* dissociation of adsorbed AlI into adsorbed Al and adsorbed I on Al/Co-terminated CoAl(110): rev-vdW-DF2 (remark: this method missed its lab check; an earlier saddle may be higher) activation barrier from the adsorbed reactant 0.39 eV, energy of the transition state relative to the gas-phase reactant -2.69 eV